Calculated properties

r2SCAN meta-GGA run on Nb6WSn (Pm-3) finished: mean Bader basin volume (Nb) = 16.7 Å³, mean Bader basin volume (W) = 22.2 Å³, mean Bader basin volume (Sn) = 22.6 Å³
r2SCAN meta-GGA run on Li3 N4 Ra2 Ta1 (C2/c, monoclinic) finished: mean Bader basin volume (Li) = 3.4 Å³, mean Bader basin volume (Ra) = 28.8 Å³, mean Bader basin volume (Ta) = 12.1 Å³, mean Bader basin volume (N) = 20.6 Å³